formula, space group, case, method, remark, result
(101̄1)-oriented Ti₂V₄W₃ surface, P3̄m1, 10.2 Å film, HSE06 hybrid DFT, -, N(E) within ~0.2 eV of E_F 0.448 states/eV per atom; spin polarisation near the Fermi level -24.97 %; maximum local spin moment 2.376 μB
(110)-oriented YNiF₅ surface, C2/c, 10.1 Å film, DFT (PBEsol), not the ground state, E_vac − E_VBM 7.0 eV
MoCo₂Ni, I4̄m2, -, EAM (force field), -, mean atomic volume 12 Å^3/atom
CsO4Br, I41/amd, "neutral O vacancy, 24-atom cell, from the pure elements", MACE-MPA-0 (machine-learned potential), -, energy of formation -0.5 eV
WTe2, -, sheet, r2SCAN meta-GGA, -, electron affinity 3.7 eV
UAsSb, P4/nmm, "Si_As, 1 in 8", DFT-LDA, doubtful: it includes the strain energy of another functional's geometry, energy of substitution 1.5 eV
CoC₄N₂H₄Cl₂, -, "N_C (q = 0) in a sheet, 26-atom cell, from the pure elements", DFT (PBEsol), doubtful, energy of formation 0.9 eV
Ag₃Cu₂Al₃, R3m, "Ga_Al (next to 9 Al and 3 Cu), 1 in 12", r2SCAN meta-GGA, -, N(E) within ~0.4 eV of E_F 0.258 states/eV per atom